DFT results

r2SCAN meta-GGA gives CoGeTe (Pbca) a D_calc of 8.08 g/cm^3, a signed distance to the hull of all other phases (positive above) of 18 meV/atom and an E_coh per atom of 3.75 eV/atom. r2SCAN+rVV10 predicts that CsY3Te4 (R-3m, No. 166) has a D_calc of 5.55 g/cm^3, a signed distance to the hull of all other phases (positive above) of 15 meV/atom, an E_coh per atom of 4.59 eV/atom and a DOS at E_F of 0.29 per eV per atom. As measured, EuTiO3 (Pm-3m) has a density of 6.952 g/cm³ (perovskite type, X-ray cell volume). r2SCAN meta-GGA predicts that cubic perovskite EuTiO3 has a D_calc of 6.94 g/cm^3, a signed distance to the hull of all other phases (positive above) of 15 meV/atom and an E_coh per atom of 6.53 eV/atom. Experimentally, InN (hexagonal, P63mc) has a density of 6.89 g/cm³. Experimentally, InN (wurtzite, P63mc) has a cohesive energy of 3.98 eV per atom. r2SCAN+rVV10 gives 4H-InN a D_calc of 6.91 g/cm^3, a signed distance to the hull of all other phases (positive above) of 7 meV/atom and an E_coh per atom of 3.85 eV/atom. r2SCAN meta-GGA predicts that Cs4NiAs2 (R-3m, No. 166) has a D_calc of 3.96 g/cm^3, a signed distance to the hull of all other phases (positive above) of -7 meV/atom and an E_coh per atom of 2.31 eV/atom. r2SCAN meta-GGA gives Mg47Zn6SnN36 (Cm, No. 8) a D_calc of 3.18 g/cm^3, a signed distance to the hull of all other phases (positive above) of 82 meV/atom and an E_coh per atom of 3.69 eV/atom. r2SCAN meta-GGA predicts that Sr2CuO2Cl (R-3m) has a D_calc of 3.99 g/cm^3, a signed distance to the hull of all other phases (positive above) of -1 meV/atom and an E_coh per atom of 4.80 eV/atom. r2SCAN+U predicts that SrCuGaTeO6 (P-1, No. 2) has a D_calc of 5.53 g/cm^3. r2SCAN meta-GGA gives perovskite SmScO3 a D_calc of 6.37 g/cm^3 and a signed distance to the hull of all other phases (positive above) of -24 meV/atom. r2SCAN meta-GGA predicts that Re2Pt4N (P63/mmc, No. 194) has a D_calc of 20.30 g/cm^3, a signed distance to the hull of all other phases (positive above) of 173 meV/atom, an E_coh per atom of 6.05 eV/atom and a DOS at E_F of 0.90 per eV per atom. rev-vdW-DF2 gives (CSF4)(C2F4)5 (P1, No. 1) a D_calc of 2.11 g/cm^3 and a signed distance to the hull of all other phases (positive above) of 393 meV/atom. r2SCAN meta-GGA predicts that TaO(AsO4) (Pnma, No. 62) has a D_calc of 5.05 g/cm^3, a signed distance to the hull of all other phases (positive above) of -50 meV/atom and an E_coh per atom of 5.79 eV/atom. r2SCAN meta-GGA predicts that HoTaO4 (P2/c) has a D_calc of 9.40 g/cm^3 and a signed distance to the hull of all other phases (positive above) of -69 meV/atom. r2SCAN meta-GGA gives CoPt2Cu (P4/mmm, No. 123) a D_calc of 15.89 g/cm^3, a signed distance to the hull of all other phases (positive above) of -8 meV/atom, an E_coh per atom of 5.17 eV/atom and a DOS at E_F of 0.64 per eV per atom. r2SCAN+rVV10 predicts that MoO2(TeO3) (P21/m, No. 11) has a D_calc of 4.99 g/cm^3, a signed distance to the hull of all other phases (positive above) of 54 meV/atom and an E_coh per atom of 4.88 eV/atom. r2SCAN meta-GGA gives TaNi2Pd (P4/nmm) a D_calc of 12.81 g/cm^3, a signed distance to the hull of all other phases (positive above) of 35 meV/atom, an E_coh per atom of 5.69 eV/atom and a DOS at E_F of 0.39 per eV per atom.